First-principles data

Li2SrGeS4(100) surface (#121), slab thickness = 13.0 Å by DFT-PBEsol → electron affinity 4.2 eV
HfTaSe3Te (#156), As_Te defect, substituted fraction x = 1/4 by r2SCAN+rVV10+SOC (remark: doubtful) → substitution energy 0.3 eV